With DFT-r2SCAN, we obtain for RhMgAgF6 (P-31c, #163) a u_rms of Ag along c at 298 K of 0.106 Å, a root-mean-square displacement of silver perpendicular to the c axis at 298 K of 0.128 Å, a u_rms of Mg along c at 298 K of 0.134 Å, a root-mean-square displacement of magnesium perpendicular to the c axis at 298 K of 0.098 Å, a u_rms of Rh along c at 298 K of 0.114 Å and a root-mean-square displacement of rhodium perpendicular to the c axis at 298 K of 0.090 Å.

With r2SCAN+rVV10, we obtain for MoWTe4 (P-6m2, #187) a u_rms of W along c at 298 K of 0.069 Å, a root-mean-square displacement of tungsten perpendicular to the c axis at 298 K of 0.079 Å, a u_rms of Mo along c at 298 K of 0.071 Å, a root-mean-square displacement of molybdenum perpendicular to the c axis at 298 K of 0.077 Å, a u_rms of Te along c at 298 K of 0.076 Å and a root-mean-square displacement of tellurium perpendicular to the c axis at 298 K of 0.082 Å.

Calculations on NaCaSiO4H (P21, #4) with DFT-r2SCAN yield a √⟨u_a²⟩ of Na at 298 K of 0.111 Å, a root mean square displacement (RMSD) of Na along the crystallographic b axis at 298 K of 0.108 Å, a u_rms of Na along c at 298 K of 0.167 Å, a √⟨u_a²⟩ of Ca at 298 K of 0.085 Å, a root mean square displacement (RMSD) of Ca along the crystallographic b axis at 298 K of 0.076 Å and a u_rms of Ca along c at 298 K of 0.083 Å.

With r2SCAN+U, we obtain for InCoAgF6 (P-31c, #163) a u_rms of Ag along c at 298 K of 0.125 Å, a root-mean-square displacement of silver perpendicular to the c axis at 298 K of 0.133 Å, a u_rms of Co along c at 298 K of 0.151 Å, a root-mean-square displacement of cobalt perpendicular to the c axis at 298 K of 0.104 Å, a u_rms of In along c at 298 K of 0.145 Å and a root-mean-square displacement of indium perpendicular to the c axis at 298 K of 0.102 Å.